Calculated properties

1. WZr3S2Se6 (P3m1): DFT (LDA) density of states within about 0.4 eV of the Fermi energy 0.277 states/eV per atom
2. Hf₅Al₂C₃ (R3̄m, rhombohedral): DFT-PBE density of states within about 0.4 eV of the Fermi energy 0.284 states/eV per atom
3. Ni₂AgSn (Fm3̄m, cubic): optB88-vdW density of states within about 0.4 eV of the Fermi energy 0.598 states/eV per atom
4. Cu₂ZnPbS₄ (I4̄, tetragonal): DFT (LDA) (remark: doubtful: the average over energy may be far from the value at the Fermi level itself, and can even change the other way) density of states within about 0.4 eV of the Fermi energy 0.340 states/eV per atom
5. L10 NiCu, Pt atom occupying a Ni lattice site, doped with 25% platinum: DFT (LDA) (remark: doubtful: the average over energy may be far from the value at the Fermi level itself, and can even change the other way) density of states within about 0.4 eV of the Fermi energy 1.047 states/eV per atom
6. LiAl (I4₁/amd, tetragonal), Mg atom occupying a Li lattice site, -0.75% biaxial strain in the (001) plane, 1/16 doping: DFT (LDA) density of states within about 0.4 eV of the Fermi energy 0.223 states/eV per atom
7. SrAlSi (P6̄m2, hexagonal), Ga atom occupying an Al lattice site, 1 out of 8: DFT-PBEsol density of states within about 0.4 eV of the Fermi energy 0.389 states/eV per atom
8. TiZrCN (R3m, rhombohedral), Sn atom occupying a Ti lattice site, doped with 14.3% tin: DFT (LDA) density of states within about 0.4 eV of the Fermi energy 0.283 states/eV per atom
9. Pd₂Au₃Sb₂Si₃ (P2/m, monoclinic): DFT-PBEsol density of states within about 0.4 eV of the Fermi energy 0.353 states/eV per atom
10. WVS₂Se₂ (P3m1, trigonal), neutral antisite Se on the W sublattice, 24-atom supercell: r2SCAN+rVV10 density of states within about 0.4 eV of the Fermi energy 0.341 states/eV per atom, electron spin polarization in an energy window around EF -21.68 %, net spin magnetic moment per cell 3.566 Bohr magnetons, maximum local spin moment 0.860 Bohr magnetons
11. Ti₂W₂Cu (Cm, monoclinic), neutral Cu vacancy, 25-atom supercell: DFT-PBEsol density of states within about 0.4 eV of the Fermi energy 0.984 states/eV per atom
12. PtNi₃Al₄ (R3, rhombohedral), Ga atom occupying an Al lattice site (next to 6 Al, 6 Ni and 1 Pt), doped with 12.5% gallium: DFT-PBE (remark: doubtful) density of states within about 0.4 eV of the Fermi energy 0.279 states/eV per atom
13. ZrAl₃ (C2/m, monoclinic), Ge atom occupying an Al lattice site (site 2 of 3), 1 out of 24: DFT (r2SCAN) density of states within about 0.4 eV of the Fermi energy 0.259 states/eV per atom
14. LaRh₃B₂ (P6/mmm, hexagonal), neutral antisite Rh on the B sublattice, 36-atom supercell: DFT (r2SCAN) density of states within about 0.4 eV of the Fermi energy 0.397 states/eV per atom
15. Nb2W2S5Se3 (Pm): DFT (LDA) (remark: doubtful: the average over energy may be far from the value at the Fermi level itself, and can even change the other way) density of states within about 0.4 eV of the Fermi energy 0.365 states/eV per atom
16. TaMnRuAl (F-43m), Cu substituting for Mn, 25% Cu: DFT (LDA) (remark: doubtful) density of states within about 0.4 eV of the Fermi energy 0.559 states/eV per atom
17. Ga₃PSb₂ (P3m1, trigonal): r2SCAN+rVV10 density of states within about 0.4 eV of the Fermi energy 0.042 states/eV per atom
18. In₂NAs (P3m1, trigonal): DFT-PBE density of states within about 0.4 eV of the Fermi energy 0.190 states/eV per atom
19. Mo₂Te₃Se, two-dimensional crystal: DFT-PBE density of states within about 0.4 eV of the Fermi energy 0.275 states/eV per atom
20. Fe₂Co₃Ni₃ (Pmmm, orthorhombic), Mn atom occupying a Ni lattice site (site 3 of 3), doped with 8.33% manganese: DFT-PBE density of states within about 0.4 eV of the Fermi energy 0.933 states/eV per atom, electron spin polarization in an energy window around EF -46.07 %, net spin magnetic moment per cell 50.69 Bohr magnetons, maximum local spin moment 2.880 Bohr magnetons
21. Cu₃CdAl₈ (Cmmm, orthorhombic), neutral Al vacancy (next to 6 Al, 1 Cd and 3 Cu), 24-atom supercell: DFT-PBE density of states within about 0.4 eV of the Fermi energy 0.316 states/eV per atom
22. SnSiGe₂ (P3m1, trigonal), Sb atom occupying a Sn lattice site, doped with 11.1% antimony: DFT-PBE (remark: doubtful) density of states within about 0.4 eV of the Fermi energy 0.163 states/eV per atom
23. Hf3ZrN4 (Cmmm), neutral Hf-on-Zr antisite, under +0.75% of biaxial strain in the (001) plane ({110} on the underlying cubic axes), 32-atom cell: DFT-PBEsol density of states within about 0.4 eV of the Fermi energy 0.298 states/eV per atom
24. Ti3InO6 (R3): PBE+rVV10L density of states within about 0.4 eV of the Fermi energy 0.561 states/eV per atom, electron spin polarization in an energy window around EF 65.37 %, maximum local spin moment 0.909 Bohr magnetons